1. monoclinic Pd5AuIn6 (space group #10), (001) slab, film 7.0 angstroms in thickness: hybrid DFT (HSE06) workfunction 4.47 eV
2. Ru3Cu8 (space group C2/m): optPBE-vdW electronic DOS in a window of about ±0.4 eV centered on the Fermi energy 0.988 states/eV per atom
3. rhombohedral GeSb2Te4 (space group #160), silicon dopant on a tellurium site (SiTe) (next to 6 Sb), substitution level 1/28: SOGGA11 (remark: doubtful: it includes the strain energy of another functional's geometry) substitution energy 1.20 eV
4. tetragonal CrRh2Co (space group #139), (100) slab, film 5.6 angstroms in thickness: PET-OMat-S (machine-learned potential) γ_surf 2.45 J/m^2
5. ZrReSe4, indium dopant on a rhenium site (InRe) in a sheet, substitution level 1/6: DFT (r2SCAN) substitution energy -0.38 eV
6. tetragonal MoRu4Al3 (space group #123): r2SCAN+D3(BJ) electronic DOS in a window of about ±0.4 eV centered on the Fermi energy 0.383 states/eV per atom
7. triclinic Ba2Mg2Ga (space group #2), cadmium dopant on a gallium site (CdGa), substitution level 1/6: r2SCAN+SOC electronic DOS in a window of about ±0.4 eV centered on the Fermi energy 0.660 states/eV per atom
8. cubic ScAuZnAl (space group #216), (110) slab, film 9.1 angstroms in thickness: MGGAC electronic DOS in a window of about ±0.2 eV centered on the Fermi energy 0.396 states/eV per atom
9. KAgSe (space group P4/nmm): hybrid DFT (HSE06) calculated minimum vertical band gap 1.368 eV
10. Mn2As, (110) film, about 8 Å thick, with Cu for the outermost Mn: DFT (PBEsol) (remark: doubtful) average distance from each atom to its closest neighbor 2.375 Å, vertical distance between the top and bottom atoms 6.934 Å, nearest-neighbor distance between a substituted site and the rest of the film 2.336 Å
11. tetragonal Ca2Rh3NiGa4 (space group #115), neutral native calcium interstitial (Ca_i), 30-atom supercell, referenced to the pure elements: r2SCAN+SOC (remark: doubtful: it includes the strain energy of another functional's geometry) defect formation enthalpy ΔHf 3.06 eV
12. tetragonal Ti5Pd3 (space group #123), (110) slab, film 4.1 angstroms in thickness: hybrid DFT (HSE06) (remark: doubtful: it includes the strain energy of another functional's geometry) γ_surf 1.99 J/m^2